{"formula": "HfCrNbN3", "sg": "No. 107", "xc": "PET-OMat-S (machine-learned potential)", "formation enthalpy [eV atom⁻¹]": -1.06}
{"formula": "Zn2HfSiO6", "sg": "No. 146", "xc": "SevenNet-l3i5+D3(BJ) (machine-learned potential)", "C44 [GPa]": 99.64, "Hill-averaged Poisson ratio": 0.305, "longitudinal acoustic velocity (polycrystalline average) [km/s]": 6.982, "v_t (polycrystal) [km/s]": 3.699, "θ_D from elastic constants [K]": 569.8}